Relaxed structures from a DFT study of interstitial Be at the 30° Shockley partial in Si (Fd-3m)

They can include metastable forms and reference structures, such as a clean host or a free molecule. Learned potentials proposed many of the starting structures, and made any amorphous part.

The defect in the perfect supercell (BeSi576, charge +2), relaxed in r2SCAN:
577
Lattice="20.0042 -18.8602 0 20.0042 18.8602 0 0 0 15.3993" pbc="T T T"
Si 20.003 -16.5 0
Si 22.226 -15.717 0
Si 15.558 -13.357 0
Si 22.222 -13.36 0
Si 17.78 -12.572 0
Si 24.445 -12.575 0.001
Si 11.114 -10.215 0
Si 17.779 -10.215 0
Si 24.44 -10.218 0
Si 13.336 -9.43 0
Si 20.001 -9.429 0
Si 26.662 -9.43 0.003
Si 13.336 -7.072 0
Si 20 -7.072 0
Si 8.893 -6.287 0
Si 15.558 -6.287 0
Si 22.221 -6.285 0.001
Si 28.876 -6.278 0.006
Si 8.892 -3.93 0
Si 15.558 -3.929 0
Si 22.223 -3.928 0
Si 35.573 -3.912 0.007
Si 4.45 -3.143 0
Si 11.114 -3.145 0
Si 17.78 -3.143 0
Si 24.444 -3.141 0.001
Si 31.109 -3.14 0.007
Si 4.446 -0.785 0
Si 11.112 -0.788 0
Si 17.782 -0.786 0
Si 24.447 -0.784 0
Si 37.788 -0.779 0.001
Si 0.004 0.003 0.001
Si 6.669 -0.002 0
Si 13.335 -0.005 0
Si 20.004 -0.001 0
Si 26.669 0.002 0.001
Si 33.342 0.005 0.002
Si 6.664 2.356 0.001
Si 13.334 2.353 0.002
Si 20.007 2.356 0.001
Si 26.672 2.359 0
Si 33.341 2.363 0
Si 8.888 3.137 0.001
Si 22.229 3.142 0
Si 28.895 3.144 0
Si 35.564 3.146 0.001
Si 8.876 5.495 0.003
Si 15.567 5.498 0.007
Si 22.232 5.499 0.001
Si 28.896 5.501 0
Si 11.104 6.27 0.007
Si 24.453 6.286 0
Si 31.118 6.288 0
Si 11.077 8.629 0.003
Si 17.8 8.636 0.006
Si 24.455 8.643 0.001
Si 26.677 9.43 0.001
Si 20.015 11.789 0.003
Si 26.675 11.787 0
Si 15.595 12.589 0.002
Si 22.237 12.576 0
Si 22.232 14.933 0.001
Si 17.796 15.723 0.003
Si 13.318 9.391 0.055
Si 13.355 11.827 0.054
Si 18.893 -15.715 1.925
Si 18.89 -13.358 1.925
Si 25.552 -13.363 1.926
Si 14.447 -12.572 1.925
Si 21.113 -12.573 1.925
Si 14.447 -10.215 1.925
Si 21.111 -10.216 1.925
Si 27.77 -10.224 1.926
Si 10.004 -9.43 1.925
Si 16.669 -9.429 1.925
Si 23.333 -9.429 1.926
Si 29.992 -9.435 1.938
Si 10.003 -7.073 1.925
Si 16.668 -7.072 1.925
Si 23.332 -7.073 1.925
Si 29.973 -7.081 1.929
Si 12.225 -6.287 1.925
Si 18.89 -6.285 1.925
Si 25.554 -6.284 1.927
Si 5.559 -3.929 1.925
Si 12.225 -3.93 1.925
Si 18.891 -3.928 1.925
Si 25.556 -3.927 1.925
Si 32.233 -3.918 1.925
Si 7.782 -3.144 1.925
Si 14.447 -3.145 1.925
Si 21.113 -3.143 1.925
Si 27.778 -3.139 1.927
Si 34.456 -3.137 1.931
Si 1.114 -0.783 1.926
Si 7.779 -0.787 1.925
Si 14.447 -0.788 1.925
Si 21.115 -0.786 1.925
Si 27.782 -0.783 1.925
Si 34.453 -0.778 1.926
Si 3.336 0.001 1.925
Si 10.002 -0.003 1.925
Si 16.669 -0.001 1.924
Si 23.337 0.001 1.925
Si 30.005 0 1.925
Si 36.677 0.004 1.926
Si 3.332 2.357 1.925
Si 9.999 2.354 1.926
Si 16.672 2.358 1.925
Si 23.34 2.357 1.925
Si 30.008 2.359 1.924
Si 36.675 2.361 1.925
Si 5.554 3.141 1.926
Si 12.223 3.136 1.926
Si 18.895 3.141 1.924
Si 25.561 3.144 1.925
Si 32.229 3.146 1.926
Si 12.22 5.495 1.931
Si 18.898 5.498 1.927
Si 25.564 5.501 1.925
Si 32.229 5.503 1.925
Si 7.77 6.28 1.929
Si 14.444 6.275 1.925
Si 21.12 6.286 1.924
Si 27.786 6.286 1.925
Si 21.123 8.642 1.927
Si 27.787 8.643 1.925
Si 16.704 9.439 1.929
Si 23.344 9.431 1.925
Si 16.684 11.793 1.938
Si 23.343 11.788 1.926
Si 18.907 12.582 1.926
Si 25.565 12.574 1.925
Si 18.902 14.938 1.929
Si 21.124 15.721 1.926
Si 32.18 -6.277 1.966
Si 14.497 8.635 1.967
Si 15.558 -13.357 3.85
Si 17.78 -12.572 3.85
Si 17.779 -10.215 3.85
Si 24.443 -10.218 3.85
Si 13.336 -7.072 3.85
Si 20 -7.072 3.85
Si 8.893 -6.287 3.85
Si 22.222 -6.285 3.85
Si 8.892 -3.93 3.85
Si 22.224 -3.928 3.85
Si 11.114 -3.145 3.85
Si 17.779 -3.142 3.85
Si 11.113 -0.788 3.85
Si 17.781 -0.784 3.85
Si 24.448 -0.785 3.85
Si 31.119 -0.783 3.849
Si 13.335 -0.003 3.85
Si 20.003 0 3.85
Si 26.673 2.358 3.85
Si 33.341 2.361 3.85
Si 15.557 3.141 3.849
Si 22.228 3.143 3.85
Si 28.896 3.142 3.85
Si 28.897 5.5 3.85
Si 24.452 6.286 3.85
Si 24.454 8.643 3.85
Si 26.676 9.43 3.85
Si 20.004 -16.5 3.85
Si 22.226 -15.716 3.85
Si 22.222 -13.359 3.85
Si 24.445 -12.575 3.851
Si 11.114 -10.216 3.85
Si 13.336 -9.43 3.85
Si 20.002 -9.429 3.85
Si 26.666 -9.431 3.852
Si 26.661 -7.074 3.851
Si 15.558 -6.286 3.85
Si 28.88 -6.282 3.859
Si 15.558 -3.929 3.85
Si 28.89 -3.926 3.85
Si 35.57 -3.921 3.854
Si 4.45 -3.143 3.85
Si 24.446 -3.141 3.85
Si 31.112 -3.142 3.854
Si 4.446 -0.786 3.85
Si 37.789 -0.78 3.851
Si 0.003 0.003 3.85
Si 6.668 -0.002 3.85
Si 26.67 0.002 3.85
Si 33.341 0.004 3.851
Si 6.665 2.355 3.85
Si 13.336 2.354 3.851
Si 20.006 2.357 3.85
Si 8.888 3.138 3.851
Si 35.563 3.146 3.85
Si 8.884 5.495 3.851
Si 15.564 5.5 3.853
Si 22.23 5.5 3.85
Si 11.107 6.279 3.854
Si 17.786 6.284 3.85
Si 31.118 6.287 3.85
Si 11.109 8.635 3.854
Si 17.796 8.64 3.859
Si 13.327 9.432 3.858
Si 20.015 9.432 3.851
Si 13.345 11.786 3.857
Si 20.011 11.789 3.852
Si 26.675 11.787 3.85
Si 15.563 12.583 3.854
Si 22.233 12.576 3.85
Si 22.232 14.933 3.851
Si 17.788 15.723 3.852
Si 18.893 -15.715 5.775
Si 18.89 -13.358 5.775
Si 25.555 -13.362 5.775
Si 14.447 -12.572 5.775
Si 21.113 -12.573 5.775
Si 14.447 -10.215 5.775
Si 21.112 -10.216 5.775
Si 27.778 -10.221 5.775
Si 10.003 -9.43 5.775
Si 16.669 -9.429 5.775
Si 23.334 -9.43 5.775
Si 30 -9.431 5.775
Si 10.003 -7.073 5.775
Si 16.669 -7.072 5.775
Si 23.331 -7.073 5.775
Si 30.001 -7.075 5.775
Si 12.225 -6.287 5.775
Si 18.89 -6.285 5.775
Si 25.551 -6.285 5.775
Si 32.218 -6.28 5.775
Si 5.559 -3.929 5.775
Si 12.225 -3.93 5.775
Si 18.891 -3.927 5.775
Si 25.556 -3.928 5.775
Si 32.232 -3.924 5.775
Si 7.782 -3.145 5.775
Si 14.447 -3.144 5.775
Si 21.113 -3.142 5.775
Si 27.778 -3.14 5.775
Si 34.453 -3.136 5.775
Si 1.113 -0.783 5.775
Si 7.779 -0.788 5.775
Si 14.447 -0.787 5.775
Si 21.115 -0.785 5.775
Si 27.782 -0.783 5.775
Si 34.454 -0.779 5.775
Si 3.336 0.001 5.775
Si 10.002 -0.003 5.775
Si 16.668 0.001 5.775
Si 23.337 0.001 5.775
Si 30.005 -0.001 5.775
Si 36.677 0.005 5.775
Si 3.332 2.357 5.775
Si 10 2.353 5.775
Si 16.671 2.36 5.775
Si 23.339 2.358 5.775
Si 30.008 2.357 5.775
Si 36.675 2.362 5.775
Si 5.555 3.141 5.775
Si 12.222 3.137 5.775
Si 18.894 3.141 5.775
Si 25.561 3.143 5.775
Si 32.229 3.145 5.775
Si 12.223 5.494 5.775
Si 18.898 5.498 5.775
Si 25.563 5.5 5.775
Si 32.229 5.502 5.775
Si 7.774 6.283 5.775
Si 14.444 6.282 5.775
Si 21.12 6.286 5.775
Si 27.785 6.285 5.775
Si 14.458 8.638 5.775
Si 21.125 8.643 5.775
Si 27.786 8.643 5.775
Si 16.676 9.433 5.775
Si 23.345 9.431 5.775
Si 16.677 11.789 5.775
Si 23.342 11.788 5.775
Si 18.898 12.579 5.775
Si 25.565 12.574 5.775
Si 18.898 14.935 5.775
Si 21.121 15.72 5.775
Si 20.004 -16.5 7.699
Si 22.226 -15.716 7.699
Si 15.558 -13.357 7.7
Si 22.222 -13.359 7.699
Si 17.78 -12.572 7.7
Si 24.445 -12.575 7.699
Si 11.114 -10.216 7.7
Si 17.779 -10.215 7.7
Si 24.443 -10.218 7.7
Si 13.336 -9.43 7.7
Si 20.002 -9.429 7.699
Si 26.666 -9.431 7.697
Si 13.336 -7.072 7.7
Si 20 -7.072 7.7
Si 26.661 -7.074 7.698
Si 8.893 -6.287 7.7
Si 15.558 -6.286 7.7
Si 22.222 -6.285 7.7
Si 28.88 -6.282 7.691
Si 8.892 -3.93 7.7
Si 15.558 -3.929 7.699
Si 22.224 -3.928 7.7
Si 28.89 -3.926 7.699
Si 35.57 -3.921 7.696
Si 4.45 -3.143 7.699
Si 11.114 -3.145 7.7
Si 17.779 -3.142 7.7
Si 24.446 -3.141 7.7
Si 31.112 -3.142 7.696
Si 4.446 -0.786 7.699
Si 11.113 -0.788 7.699
Si 17.781 -0.784 7.7
Si 24.448 -0.785 7.7
Si 31.119 -0.783 7.701
Si 37.789 -0.78 7.699
Si 0.003 0.003 7.699
Si 6.668 -0.002 7.699
Si 13.335 -0.003 7.7
Si 20.003 0 7.7
Si 26.67 0.001 7.7
Si 33.341 0.004 7.699
Si 6.665 2.355 7.699
Si 13.336 2.354 7.699
Si 20.006 2.357 7.699
Si 26.673 2.358 7.7
Si 33.341 2.361 7.7
Si 8.888 3.138 7.699
Si 15.557 3.141 7.701
Si 22.228 3.143 7.7
Si 28.896 3.142 7.7
Si 35.563 3.146 7.7
Si 8.884 5.495 7.698
Si 15.564 5.5 7.696
Si 22.23 5.5 7.699
Si 28.897 5.5 7.7
Si 11.107 6.279 7.696
Si 17.786 6.284 7.699
Si 24.452 6.286 7.7
Si 31.118 6.287 7.7
Si 11.109 8.635 7.696
Si 17.796 8.64 7.691
Si 24.454 8.643 7.7
Si 13.327 9.432 7.692
Si 20.015 9.432 7.698
Si 26.676 9.43 7.7
Si 13.345 11.786 7.692
Si 20.011 11.789 7.697
Si 26.675 11.787 7.699
Si 15.563 12.583 7.696
Si 22.233 12.576 7.7
Si 22.232 14.933 7.699
Si 17.788 15.723 7.698
Si 18.893 -15.715 9.624
Si 18.89 -13.358 9.624
Si 25.552 -13.363 9.623
Si 14.447 -12.572 9.624
Si 21.113 -12.573 9.624
Si 14.447 -10.215 9.624
Si 21.111 -10.216 9.624
Si 27.77 -10.224 9.624
Si 10.004 -9.43 9.624
Si 16.669 -9.429 9.624
Si 23.333 -9.429 9.623
Si 29.992 -9.435 9.611
Si 10.003 -7.073 9.624
Si 16.668 -7.072 9.624
Si 23.332 -7.073 9.625
Si 29.973 -7.081 9.621
Si 12.225 -6.287 9.624
Si 18.89 -6.285 9.624
Si 25.554 -6.284 9.623
Si 32.18 -6.277 9.584
Si 5.559 -3.929 9.624
Si 12.225 -3.93 9.624
Si 18.891 -3.928 9.624
Si 25.556 -3.927 9.625
Si 32.233 -3.918 9.625
Si 7.782 -3.144 9.624
Si 14.447 -3.145 9.624
Si 21.113 -3.142 9.624
Si 27.778 -3.139 9.623
Si 34.456 -3.137 9.618
Si 1.114 -0.783 9.624
Si 7.779 -0.787 9.624
Si 14.447 -0.788 9.624
Si 21.115 -0.786 9.624
Si 27.782 -0.783 9.625
Si 34.454 -0.778 9.623
Si 3.336 0.001 9.624
Si 10.002 -0.003 9.624
Si 16.669 -0.001 9.626
Si 23.337 0.001 9.624
Si 30.005 0 9.624
Si 36.677 0.004 9.623
Si 3.332 2.357 9.624
Si 9.999 2.354 9.623
Si 16.672 2.358 9.624
Si 23.34 2.357 9.624
Si 30.008 2.359 9.626
Si 36.675 2.361 9.624
Si 5.554 3.141 9.624
Si 12.223 3.136 9.623
Si 18.895 3.141 9.625
Si 25.561 3.144 9.624
Si 32.229 3.146 9.624
Si 12.22 5.495 9.618
Si 18.898 5.497 9.623
Si 25.563 5.501 9.624
Si 32.229 5.503 9.624
Si 7.77 6.28 9.621
Si 14.444 6.275 9.624
Si 21.12 6.286 9.625
Si 27.786 6.286 9.624
Si 14.497 8.634 9.583
Si 21.123 8.642 9.623
Si 27.787 8.643 9.624
Si 16.704 9.439 9.621
Si 23.344 9.431 9.625
Si 16.684 11.793 9.612
Si 23.343 11.788 9.623
Si 18.907 12.582 9.624
Si 25.565 12.574 9.624
Si 18.902 14.938 9.621
Si 21.124 15.721 9.624
Si 20.003 -16.5 11.549
Si 22.226 -15.717 11.549
Si 15.558 -13.357 11.549
Si 22.222 -13.36 11.549
Si 17.78 -12.572 11.549
Si 24.445 -12.575 11.549
Si 11.114 -10.215 11.549
Si 17.779 -10.215 11.549
Si 24.44 -10.218 11.549
Si 13.336 -9.43 11.549
Si 20.001 -9.429 11.549
Si 26.662 -9.431 11.546
Si 13.336 -7.072 11.549
Si 20 -7.072 11.549
Si 8.893 -6.287 11.549
Si 15.558 -6.287 11.549
Si 22.221 -6.285 11.549
Si 28.876 -6.278 11.544
Si 8.892 -3.93 11.549
Si 15.558 -3.929 11.549
Si 22.223 -3.928 11.549
Si 35.573 -3.912 11.542
Si 4.45 -3.143 11.549
Si 11.114 -3.145 11.549
Si 17.78 -3.143 11.549
Si 24.444 -3.141 11.549
Si 31.109 -3.14 11.543
Si 4.446 -0.785 11.549
Si 11.112 -0.788 11.549
Si 17.782 -0.786 11.549
Si 24.447 -0.784 11.549
Si 37.788 -0.779 11.548
Si 0.004 0.003 11.549
Si 6.669 -0.002 11.549
Si 13.335 -0.005 11.549
Si 20.004 -0.001 11.549
Si 26.669 0.002 11.549
Si 33.342 0.005 11.548
Si 6.664 2.355 11.549
Si 13.334 2.353 11.548
Si 20.007 2.356 11.549
Si 26.672 2.359 11.549
Si 33.341 2.363 11.549
Si 8.888 3.137 11.548
Si 22.229 3.142 11.549
Si 28.895 3.144 11.549
Si 35.564 3.146 11.549
Si 8.876 5.495 11.546
Si 15.567 5.498 11.543
Si 22.232 5.499 11.549
Si 28.896 5.501 11.549
Si 11.104 6.27 11.542
Si 24.453 6.286 11.549
Si 31.118 6.288 11.549
Si 11.077 8.629 11.547
Si 17.8 8.636 11.544
Si 24.455 8.643 11.549
Si 13.318 9.391 11.495
Si 26.677 9.43 11.549
Si 13.355 11.826 11.496
Si 20.015 11.789 11.546
Si 26.675 11.787 11.549
Si 15.595 12.589 11.547
Si 22.237 12.576 11.549
Si 22.232 14.933 11.549
Si 17.796 15.723 11.547
Si 26.656 -7.074 11.552
Si 28.886 -3.923 11.552
Si 31.12 -0.778 11.552
Si 15.557 3.136 11.552
Si 17.79 6.281 11.551
Si 20.02 9.433 11.552
Si 18.894 -15.714 13.474
Si 18.891 -13.357 13.474
Si 25.552 -13.363 13.474
Si 14.447 -12.572 13.474
Si 21.113 -12.572 13.474
Si 14.447 -10.215 13.474
Si 21.11 -10.216 13.474
Si 27.759 -10.225 13.474
Si 10.004 -9.43 13.474
Si 16.669 -9.429 13.474
Si 23.332 -9.429 13.474
Si 29.984 -9.437 13.475
Si 10.003 -7.073 13.474
Si 16.668 -7.072 13.474
Si 23.328 -7.073 13.474
Si 29.968 -7.082 13.475
Si 12.225 -6.287 13.474
Si 18.89 -6.286 13.474
Si 25.549 -6.283 13.474
Si 32.18 -6.237 13.475
Si 5.559 -3.93 13.474
Si 12.225 -3.93 13.474
Si 18.891 -3.928 13.474
Si 25.553 -3.927 13.474
Si 32.253 -3.869 13.475
Si 7.781 -3.145 13.474
Si 14.447 -3.145 13.474
Si 21.113 -3.143 13.474
Si 27.774 -3.137 13.475
Si 34.482 -3.125 13.475
Si 1.113 -0.783 13.474
Si 7.778 -0.788 13.474
Si 14.447 -0.788 13.474
Si 21.115 -0.786 13.474
Si 27.78 -0.781 13.474
Si 34.457 -0.768 13.475
Si 3.337 0.001 13.474
Si 10.001 -0.006 13.474
Si 16.669 -0.003 13.474
Si 23.337 0.001 13.475
Si 30.003 0.003 13.475
Si 36.682 0.007 13.474
Si 3.332 2.358 13.474
Si 9.995 2.351 13.474
Si 16.674 2.355 13.474
Si 23.34 2.357 13.474
Si 30.007 2.361 13.474
Si 36.676 2.364 13.474
Si 5.555 3.141 13.474
Si 12.22 3.126 13.474
Si 18.896 3.139 13.474
Si 25.561 3.144 13.474
Si 32.229 3.146 13.474
Si 12.195 5.483 13.474
Si 18.902 5.496 13.474
Si 25.564 5.501 13.474
Si 32.229 5.503 13.474
Si 14.423 6.228 13.474
Si 7.772 6.279 13.474
Si 21.123 6.285 13.474
Si 27.785 6.287 13.474
Si 14.496 8.596 13.474
Si 21.128 8.641 13.474
Si 27.786 8.644 13.474
Si 16.708 9.441 13.474
Si 23.348 9.431 13.475
Be 13.324 10.605 13.474
Si 16.693 11.796 13.475
Si 23.344 11.788 13.474
Si 18.917 12.583 13.475
Si 25.566 12.574 13.474
Si 18.901 14.939 13.474
Si 21.125 15.721 13.474
Si 26.656 -7.074 15.397
Si 28.886 -3.923 15.397
Si 31.12 -0.778 15.397
Si 15.557 3.136 15.397
Si 17.79 6.281 15.397
Si 20.02 9.433 15.397
